Calculated properties

HfZr2TiO8 (space group Pmm2), at 10 GPa
functional: PBEsol+U
calculated band gap: 3.3 eV

Zr3GeO8 (space group I-42m), +0.8% biaxial strain in the (001) plane
functional: HSE06@PBE
calculated band gap: 6.0 eV